First-principles data

amorphous Sn49In35Ge16 oxide
functional: r2SCAN+rVV10
remark: a learned potential made the glass; this method failed its lab check; its conductivities tend to be low
Allen-Feldman thermal conductivity at 300 K: 0.792 W/(m K)
thermal diffusivity at 300 K: 0.321 mm²/s

a-Zn₀.₅₆Ga₀.₂₆Sn₀.₁₈Ox
functional: r2SCAN+rVV10
remark: a learned potential made the glass; this method failed its lab check; its conductivities tend to be low
Allen-Feldman thermal conductivity at 300 K: 0.836 W/(m K)
thermal diffusivity at 300 K: 0.309 mm²/s

amorphous C57Si28O10H5 at 2.458 g/cm³
functional: r2SCAN+rVV10
remark: a learned potential made the glass; this method failed its lab check; its conductivities tend to be low
Allen-Feldman thermal conductivity at 300 K: 1.01 W/(m K)
thermal diffusivity at 300 K: 0.533 mm²/s

amorphous Si58Al33Sr9 oxynitride with 27% N
functional: r2SCAN+rVV10
remark: a learned potential made the glass; this method failed its lab check; its conductivities tend to be low
Allen-Feldman thermal conductivity at 300 K: 1.03 W/(m K)
thermal diffusivity at 300 K: 0.507 mm²/s

a-Ti₀.₆₃La₀.₃₇Ox
functional: r2SCAN+rVV10
remark: a learned potential made the glass; this method failed its lab check; its conductivities tend to be low
Allen-Feldman thermal conductivity at 300 K: 0.851 W/(m K)
thermal diffusivity at 300 K: 0.354 mm²/s

a-In-Sn-O (cation ratio In:Sn = 77:23)
functional: r2SCAN+rVV10
remark: a learned potential made the glass; this method failed its lab check; its conductivities tend to be low
Allen-Feldman thermal conductivity at 300 K: 0.772 W/(m K)
thermal diffusivity at 300 K: 0.314 mm²/s

a-Al₀.₇₅Hf₀.₁Zr₀.₁La₀.₀₅Ox
functional: r2SCAN+rVV10
remark: a learned potential made the glass; this method failed its lab check; its conductivities tend to be low
Allen-Feldman thermal conductivity at 300 K: 1.09 W/(m K)
thermal diffusivity at 300 K: 0.451 mm²/s

amorphous aluminum lanthanum oxide (La/(Al+La) = 0.32)
functional: r2SCAN+rVV10
remark: a learned potential made the glass; this method failed its lab check; its conductivities tend to be low
Allen-Feldman thermal conductivity at 300 K: 0.888 W/(m K)
thermal diffusivity at 300 K: 0.400 mm²/s

a-Zn₀.₅₈Sn₀.₂₄Mg₀.₁₈Ox
functional: r2SCAN+rVV10
remark: a learned potential made the glass; this method failed its lab check; its conductivities tend to be low
Allen-Feldman thermal conductivity at 300 K: 0.800 W/(m K)
thermal diffusivity at 300 K: 0.299 mm²/s

a-Si-Ca-O-N (cation ratio Si:Ca = 89:11, N/(N+O) = 0.52)
functional: r2SCAN+rVV10
remark: a learned potential made the glass; this method failed its lab check; its conductivities tend to be low
Allen-Feldman thermal conductivity at 300 K: 1.08 W/(m K)
thermal diffusivity at 300 K: 0.546 mm²/s

amorphous Si44Ge19Te37
functional: r2SCAN+rVV10
remark: a learned potential made the glass; this method failed its lab check; its conductivities tend to be low
Allen-Feldman thermal conductivity at 300 K: 0.167 W/(m K)
thermal diffusivity at 300 K: 0.129 mm²/s

amorphous arsenic-tellurium (40 at.% As and 60 at.% Te)
functional: r2SCAN+rVV10
remark: a learned potential made the glass; this method failed its lab check; its conductivities tend to be low
Allen-Feldman thermal conductivity at 300 K: 0.130 W/(m K)
thermal diffusivity at 300 K: 0.106 mm²/s

a-In₀.₅₈Ga₀.₂₄Mg₀.₁₈Ox
functional: r2SCAN+rVV10
remark: a learned potential made the glass; this method failed its lab check; its conductivities tend to be low
Allen-Feldman thermal conductivity at 300 K: 0.802 W/(m K)
thermal diffusivity at 300 K: 0.314 mm²/s

a-Ge–Te–Se (5 at.% Ge, 80 at.% Te and 15 at.% Se)
functional: r2SCAN+rVV10
remark: a learned potential made the glass; this method failed its lab check; its conductivities tend to be low
Allen-Feldman thermal conductivity at 300 K: 0.137 W/(m K)
thermal diffusivity at 300 K: 0.120 mm²/s

a-In₀.₃₆Al₀.₂₆Ga₀.₂₄Sn₀.₁₄Ox
functional: r2SCAN+rVV10
remark: a learned potential made the glass; this method failed its lab check; its conductivities tend to be low
Allen-Feldman thermal conductivity at 300 K: 0.825 W/(m K)
thermal diffusivity at 300 K: 0.331 mm²/s

amorphous Si36H27B21N16 at 2.011 g/cm³
functional: r2SCAN+rVV10
remark: a learned potential made the glass; this method failed its lab check; its conductivities tend to be low
Allen-Feldman thermal conductivity at 300 K: 0.626 W/(m K)
thermal diffusivity at 300 K: 0.345 mm²/s

a-P–Se–S (13 at.% P, 24 at.% Se and 63 at.% S)
functional: r2SCAN+rVV10
remark: a learned potential made the glass; this method failed its lab check; its conductivities tend to be low
Allen-Feldman thermal conductivity at 300 K: 0.139 W/(m K)
thermal diffusivity at 300 K: 0.106 mm²/s

a-Al-Si-O-N (cation ratio Al:Si = 58:42, N/(N+O) = 0.5)
functional: r2SCAN+rVV10
remark: a learned potential made the glass; this method failed its lab check; its conductivities tend to be low
Allen-Feldman thermal conductivity at 300 K: 1.34 W/(m K)
thermal diffusivity at 300 K: 0.595 mm²/s

a-Si-O-N (N/(N+O) = 0.69)
functional: r2SCAN+rVV10
remark: a learned potential made the glass; this method failed its lab check; its conductivities tend to be low
Allen-Feldman thermal conductivity at 300 K: 1.23 W/(m K)
thermal diffusivity at 300 K: 0.623 mm²/s

amorphous Si21Te79
functional: r2SCAN+rVV10
remark: a learned potential made the glass; this method failed its lab check; its conductivities tend to be low
Allen-Feldman thermal conductivity at 300 K: 0.115 W/(m K)
thermal diffusivity at 300 K: 0.106 mm²/s

a-Sn–Ge–Sb–Te (15 at.% Sn, 50 at.% Ge, 5 at.% Sb and 30 at.% Te)
functional: r2SCAN+rVV10
remark: a learned potential made the glass; this method failed its lab check; its conductivities tend to be low
Allen-Feldman thermal conductivity at 300 K: 0.194 W/(m K)
thermal diffusivity at 300 K: 0.140 mm²/s

amorphous Al62Si28Zr10 oxide
functional: r2SCAN+rVV10
remark: a learned potential made the glass; this method failed its lab check; its conductivities tend to be low
Allen-Feldman thermal conductivity at 300 K: 1.12 W/(m K)
thermal diffusivity at 300 K: 0.500 mm²/s

a-Ge–Te–Se (49 at.% Ge, 32 at.% Te and 19 at.% Se)
functional: r2SCAN+rVV10
remark: a learned potential made the glass; this method failed its lab check; its conductivities tend to be low
Allen-Feldman thermal conductivity at 300 K: 0.179 W/(m K)
thermal diffusivity at 300 K: 0.129 mm²/s

a-Zn₀.₄₂Ge₀.₃W₀.₂In₀.₀₈Ox
functional: r2SCAN+rVV10
remark: a learned potential made the glass; this method failed its lab check; its conductivities tend to be low
Allen-Feldman thermal conductivity at 300 K: 0.603 W/(m K)
thermal diffusivity at 300 K: 0.261 mm²/s